Simulation summary

| crystal | space group | system | theory | remark | result |
|---|---|---|---|---|---|
| monoclinic MgCd2O3 | Cm, monoclinic | - | PBE | doubtful: it includes the strain energy of another functional's geometry | E_f -1.42 eV atom⁻¹ |
| Mg3CdF8 | Cmcm | Li substituting for Mg (site 2 of 2), 1 in 6 | PBEsol | - | lattice constant a 6.279 Å; b 13.65 Å; length of lattice vector c 6.703 Å; ⟨d_NN⟩ (dopant site, 6-fold coordination) 2.070 Å; per-atom volume change ΔV/V_0 -0.137 % |